Computed values

tetragonal ZnPb₂Se₂Te (space group I-4m2, tetragonal) by PBEsol => density 6.283 g/cc, ⟨d_NN⟩ 2.736 Å, unit-cell parameter a 4.327 Å, unit cell dimension c 21.60 Å, average Pb-site bond length (4 nearest neighbors) 2.998 Å
orthorhombic NiWTiSi₃ (space group Amm2, orthorhombic) by r2SCAN => density 7.700 g/cc, ⟨d_NN⟩ 2.495 Å, unit-cell parameter a 3.427 Å, b-axis length 3.527 Å, unit cell dimension c 13.37 Å, average W-site bond length (12 nearest neighbors) 2.804 Å
trigonal GaFeMoC (space group P-3m1, trigonal) by r2SCAN => density 8.159 g/cc, ⟨d_NN⟩ 2.173 Å, unit-cell parameter a 2.948 Å, unit cell dimension c 12.63 Å, average Fe-site bond length (3 nearest neighbors) 1.948 Å
hexagonal Al₃IrTa₂ (space group P6₃/mmc, hexagonal) by r2SCAN => density 11.52 g/cc, ⟨d_NN⟩ 2.629 Å, unit-cell parameter a 5.132 Å, unit cell dimension c 8.029 Å, average Ir-site bond length (6 nearest neighbors) 2.511 Å
cubic AgTa (space group Pm-3m, cubic) by r2SCAN => density 13.61 g/cc, ⟨d_NN⟩ 2.839 Å, unit-cell parameter a 3.279 Å, average Ag-site bond length (8 nearest neighbors) 2.839 Å
triclinic SnY₂Te₄ (space group P1, triclinic), P1 order by HSE06 => density 5.421 g/cc, ⟨d_NN⟩ 3.034 Å, unit-cell parameter a 8.366 Å, b-axis length 8.605 Å, unit cell dimension c 8.864 Å
tetragonal Al₂Pt₂CoCrTi₂ (space group P4mm, tetragonal) by PBEsol => density 9.911 g/cc, ⟨d_NN⟩ 2.570 Å
orthorhombic SnHgAs₂ (space group Pmm2, orthorhombic) by PBEsol => density 6.890 g/cc, ⟨d_NN⟩ 2.629 Å
hexagonal Ir₃Mn₂Ge (space group P6₃/mmc, hexagonal) by r2SCAN (remark: not the ground state) => density 13.56 g/cc, ⟨d_NN⟩ 2.555 Å, unit-cell parameter a 5.351 Å, unit cell dimension c 7.497 Å, average Ir-site bond length (12 nearest neighbors) 2.773 Å
Co4FeVS8 (space group R3m) by PBEsol => density 5.052 g/cc, ⟨d_NN⟩ 2.118 Å, unit-cell parameter a 6.655 Å, unit cell dimension c 15.40 Å, average Fe-site bond length (4 nearest neighbors) 2.038 Å
tetragonal PbMgLi₂S₄ (space group I-4, tetragonal) by HSE06 => density 3.403 g/cc, ⟨d_NN⟩ 2.443 Å, unit-cell parameter a 5.701 Å, unit cell dimension c 11.22 Å, average Pb-site bond length (4 nearest neighbors) 2.488 Å
tetragonal Ru₈W (space group I4/mmm, tetragonal) by PBEsol => density 13.42 g/cc, ⟨d_NN⟩ 2.661 Å, unit-cell parameter a 8.053 Å, unit cell dimension c 3.786 Å, average Ru-site bond length (12 nearest neighbors) 2.680 Å
monoclinic LuY₃C₃ (space group Cc, monoclinic) by r2SCAN => density 6.660 g/cc, ⟨d_NN⟩ 2.385 Å, unit-cell parameter a 7.813 Å, b-axis length 11.12 Å, unit cell dimension c 6.730 Å, lattice parameter β (conventional cell) 125.4 °
rhombohedral InScNa₂Cl₆ (space group R3, rhombohedral), R3 order with 38% unlike pairs by PBEsol => density 2.630 g/cc, ⟨d_NN⟩ 2.597 Å, unit-cell parameter a 7.086 Å, unit cell dimension c 36.46 Å
monoclinic PdGd₄O₇ (space group C2/m, monoclinic) by PBEsol => density 8.718 g/cc, ⟨d_NN⟩ 2.150 Å, unit-cell parameter a 12.66 Å, b-axis length 3.922 Å, unit cell dimension c 8.973 Å, lattice parameter β (conventional cell) 133.6 °
trigonal La₂CCl₂ (space group P-3m1, trigonal) by rVV10 => density 4.563 g/cc, ⟨d_NN⟩ 2.830 Å, unit-cell parameter a 4.039 Å, unit cell dimension c 9.293 Å, average La-site bond length (6 nearest neighbors) 2.848 Å